Calculated properties

Compound  Space group  Case  Theory  Lowest ω_opt(Γ) (< 0 if imaginary) [cm-1]
TiTaRu2  Fm-3m  at 12 GPa  LDA  184.7
HgSrPBr  Pmm2  -  MACE-MPA-0+D3(BJ) (machine-learned potential)  38.67